palladium antimonide PdSb2 [Pa-3, cubic], (001) face, film 9.7 angstroms in thickness
functional: AM05
remark: doubtful: it includes the strain energy of another functional's geometry
surface energy per unit area: 0.65 J/m²

B20 CoGe [P213], (001) surface, 9.1 Å film
functional: PET-OMat-S (machine-learned potential)
surface energy per unit area: 1.26 J/m²